Simulation summary

hexagonal Ti(0001)/orthorhombic YScO$_3$(100) stack; r2SCAN+rVV10 (remark: this method failed a lab check: work of separation); work of separation: 2.42 J/m²
cubic Ar(110)/HfO$_2$(011) [Pbca] stack, fit 2; r2SCAN+rVV10; work of separation: 0.190 J/m²; shortest distance across: 2.97 Å; interface dipole: -0.599 eV
tetragonal Ba$_2$ZrO$_4$(001)/rhombohedral CuAlO$_2$(01$\bar{1}$2) stack; r2SCAN+rVV10; work of separation: 0.892 J/m²; shortest distance across: 1.90 Å; interface dipole: -2.93 eV
cubic Au(110)/trigonal BaZnO$_2$(01$\bar{1}$2) stack, fit 2; r2SCAN+rVV10 (remark: this method failed a lab check: work of separation); work of separation: 1.23 J/m²
orthorhombic TaB(010)/rhombohedral TlSbTe$_2$(10$\bar{1}$4) stack; r2SCAN+rVV10 (remark: this method failed a lab check: work of separation); work of separation: 2.80 J/m²
tetragonal Ba$_2$ZrS$_4$(001)/hexagonal AlN(10$\bar{1}$0) stack; r2SCAN+rVV10; work of separation: 1.58 J/m²; shortest distance across: 2.36 Å; interface dipole: -1.62 eV
orthorhombic MoP$_2$(010)/tetragonal Pt$_2$Si(101) stack; r2SCAN+rVV10; work of separation: 1.77 J/m²; shortest distance across: 2.24 Å; contact potential: -0.122 eV
hexagonal CdS(10$\bar{1}$0)/cubic SrF$_2$(111) stack; r2SCAN+rVV10; work of separation: 0.563 J/m²; shortest distance across: 2.33 Å; interface dipole: 0.928 eV
P42/mnm ZnF2(100) on R-3m CuGaO2(11-20); r2SCAN+rVV10; work of separation: 1.13 J/m²; shortest distance across: 1.84 Å; interface dipole: 1.91 eV
tetragonal In(101)/cubic Ta(110) stack, fit 3; r2SCAN+rVV10; work of separation: 2.72 J/m²; shortest distance across: 2.87 Å; contact potential: -0.918 eV
Fm-3m K2PtCl6(110) on P42/mnm SnO2(110); r2SCAN+rVV10; work of separation: 0.384 J/m²; shortest distance across: 2.44 Å; interface dipole: -0.319 eV
trigonal Li$_2$ZrF$_6$(10$\bar{1}$0)/TiO$_2$(100) [P4$_2$/mnm] stack; r2SCAN+rVV10; work of separation: 0.309 J/m²; shortest distance across: 1.98 Å; interface dipole: -0.101 eV